Computed values

compound; symmetry; method; formation energy per atom [eV atom⁻¹]
Hf6PtBi; Pm-3; r2SCAN; -0.32
Tl2HgGe2Cl6; P-1; r2SCAN+rVV10; -0.93
Fe2ScF9; P-3m1; r2SCAN+U; -3.17
MnTe2O5; P42/nbc; r2SCAN+U; -1.44
Ca2RhVO6; P21/c; r2SCAN; -2.52
Cs2HgOH; P21/m; r2SCAN+rVV10; -0.89
Ti8C3N2; C2/m; r2SCAN; -1.18
SrRhCu; C2/m; r2SCAN; -0.15